Computed values

The complex formed by O on the N site and a vacancy on the Si sublattice in sinoite (Si2N2O) (charge -2, spin 1/2, about C1 symmetry, nucleus: N with 2 Si at 1.64 Å, 2.73 Å from the atom with the most spin) was studied in DD-PBE0 on HSE06 geometries, where its isotropic ¹⁴N hfcc equals 36.2 MHz, its axial part b of the ¹⁴N hyperfine interaction (A∥ = a_iso + 2b) equals 8.12 MHz, its ¹⁴N nuclear quadrupole coupling constant equals -1.30 MHz and its Voronoi spin population of the atom equals 0.163 electrons.

C substituting for N in Al1 N1 (charge +1, spin 1, about C1 symmetry, nucleus: N with 4 Al at 1.87 to 1.91 Å, 3.09 Å from the atom with the most spin, mean of 3 alike) was studied in PBEsol on HSE06 geometries, where its isotropic ¹⁴N hfcc equals 1.40 MHz, its axial part b of the ¹⁴N hyperfine interaction (A∥ = a_iso + 2b) equals 2.00 MHz, its ¹⁴N nuclear quadrupole coupling constant equals 0.46 MHz and its Voronoi spin population of the atom equals 0.074 electrons.

The complex formed by the N interstitial and the O interstitial in 4H-SiC (4H polytype, charge +2, spin 1/2, about Cs symmetry, nucleus: N with 2 C at 1.39 to 1.43 Å and 1 Si at 1.68 Å, part of the defect and with the most spin) was studied in PBEsol on HSE06 geometries, where its isotropic ¹⁴N hfcc equals 7.50 MHz, its axial part b of the ¹⁴N hyperfine interaction (A∥ = a_iso + 2b) equals 15.0 MHz, its ¹⁴N nuclear quadrupole coupling constant equals 2.84 MHz and its Voronoi spin population of the atom equals 0.258 electrons.

Within DD-PBE0 on HSE06 geometries, Zn substituting for Si in beta-Si3N4 in #176 (charge 0, spin 1, about Cs symmetry, nucleus: N with 2 Si at 1.74 to 1.75 Å and 1 Zn at 1.95 Å, with the most spin) is found to have an isotropic ¹⁴N hfcc of 13.3 MHz, an axial part b of the ¹⁴N hyperfine interaction (A∥ = a_iso + 2b) of 17.9 MHz, a ¹⁴N nuclear quadrupole coupling constant of 4.37 MHz and a Voronoi spin population of the atom of 0.739 electrons.

Within PBEsol on HSE06 geometries, the N interstitial in Si (charge 0, spin 1/2, about Cs symmetry, nucleus: N with 3 Si at 1.73 to 1.78 Å, part of the defect, 1.73 Å from the atom with the most spin) (remark: rough, as it's sensitive to the k-mesh) is found to have an isotropic ¹⁴N hfcc of 3.23 MHz and an axial part b of the ¹⁴N hyperfine interaction (A∥ = a_iso + 2b) of 0.60 MHz.

A N self-interstitial in c-BN (charge +1, spin 1, about D2d symmetry, nucleus: N with 1 N at 1.24 Å and 2 B at 1.49 Å, part of the defect and with the most spin, mean of 2 alike) was studied in PBEsol on HSE06 geometries, where its isotropic ¹⁴N hfcc equals 6.68 MHz, its axial part b of the ¹⁴N hyperfine interaction (A∥ = a_iso + 2b) equals 16.3 MHz, its ¹⁴N nuclear quadrupole coupling constant equals -1.01 MHz and its Voronoi spin population of the atom equals 0.674 electrons.

Within HSE, the O interstitial in Ga1 N1 (charge -1, spin 1/2, about Cs symmetry, nucleus: N with 4 Ga at 1.83 to 2.27 Å and 1 O at 2.10 Å, with the most spin) (remark: this charge is never the stable one) is found to have an isotropic ¹⁴N hfcc of 25.4 MHz, an axial part b of the ¹⁴N hyperfine interaction (A∥ = a_iso + 2b) of 32.2 MHz, a ¹⁴N nuclear quadrupole coupling constant of 3.15 MHz, an electric field gradient asymmetry parameter of 0.07, a Voronoi spin population of the atom of 0.609 electrons and a s-projected spin magnetization within the atom's PAW sphere of 0.017 electrons.

The N interstitial in α-quartz SiO2 in #154 (charge -2, spin 1/2, about C1 symmetry, nucleus: N with 2 Si at 1.73 to 1.76 Å, part of the defect and with the most spin) was studied in PBEsol on HSE06 geometries (remark: this charge is never the stable one), where its isotropic ¹⁴N hfcc equals 14.9 MHz, its axial part b of the ¹⁴N hyperfine interaction (A∥ = a_iso + 2b) equals 31.2 MHz, its ¹⁴N nuclear quadrupole coupling constant equals 3.90 MHz and its Voronoi spin population of the atom equals 0.658 electrons.

The complex formed by N substituting for O and a vacancy on the O sublattice in beta-Ga2O3 (charge 0, spin 1/2, on the O site with 3 Ga at a mean 1.91 Å and the O site with 4 Ga at a mean 2.01 Å, about Cs symmetry, nucleus: N with 4 Ga at 1.91 to 1.98 Å, part of the defect, 4.16 Å from the atom with the most spin) was studied in HSE (remark: this charge is never the stable one), where its isotropic ¹⁴N hfcc equals 12.3 MHz, its axial part b of the ¹⁴N hyperfine interaction (A∥ = a_iso + 2b) equals 1.40 MHz, its ¹⁴N nuclear quadrupole coupling constant equals 1.32 MHz, its electric field gradient asymmetry parameter equals 0.79, its Voronoi spin population of the atom equals 0.029 electrons and its s-projected spin magnetization within the atom's PAW sphere equals 0.004 electrons.

The complex formed by the H interstitial and the N interstitial in baddeleyite-type HfO2 (charge -1, spin 1/2, about C1 symmetry, nucleus: N with 1 H at 1.01 Å and 3 Hf at 2.21 to 2.32 Å, part of the defect and with the most spin) was studied in PBEsol on HSE06 geometries (remark: this charge is never the stable one), where its isotropic ¹⁴N hfcc equals 21.6 MHz, its axial part b of the ¹⁴N hyperfine interaction (A∥ = a_iso + 2b) equals 26.6 MHz and its Voronoi spin population of the atom equals 0.497 electrons.